Computed values

PdPtCuAl (space group Pmmm)
functional: r2SCAN
average Bader charge of Pd: -0.77 e
average Bader charge of Pt: -1.44 e
average Bader charge of Cu: 0.20 e
average Bader charge of Al: 2.01 e

Cl6 Cs2 Ge1 Sr1 (space group Fm-3m, cubic)
functional: r2SCAN+rVV10
average Bader charge of Cs: 0.89 e
average Bader charge of Sr: 1.59 e
average Bader charge of Ge: 1.22 e
average Bader charge of Cl: -0.77 e

neodymium iron silicide NdFeSi2 (space group Cmcm, orthorhombic)
functional: r2SCAN
average Bader charge of Nd: 1.47 e
average Bader charge of Fe: -0.12 e
average Bader charge of Si: -0.68 e

calcium lanthanum boride CaLaB12 (space group Fm-3m, cubic)
functional: r2SCAN
average Bader charge of Ca: 1.54 e
average Bader charge of La: 1.81 e
average Bader charge of B: -0.28 e

iron indium fluoride FeInF5 (space group Immm, orthorhombic)
functional: r2SCAN+U
average Bader charge of Fe: 1.62 e
average Bader charge of In: 2.25 e
average Bader charge of F: -0.77 e

AgVF6 (space group C2/m)
functional: r2SCAN
average Bader charge of Ag: 0.96 e
average Bader charge of V: 2.61 e
average Bader charge of F: -0.60 e

C14H24LiP (space group P-1, triclinic)
functional: r2SCAN+rVV10
average Bader charge of Li: 0.87 e
average Bader charge of C: -0.27 e
average Bader charge of P: 2.51 e
average Bader charge of H: 0.02 e

intermetallic YMgRu (space group P2_1/c, monoclinic)
functional: r2SCAN
average Bader charge of Y: 1.52 e
average Bader charge of Mg: 1.28 e
average Bader charge of Ru: -2.80 e